PBEsol run on Co₄TaTi₅ in P4/mmm, #123, (110) surface, thickness t = 4.2 Å finished: density of states within about 0.2 eV of the Fermi level = 0.996 states/eV per atom, largest spin moment on one atom = 0.000 μB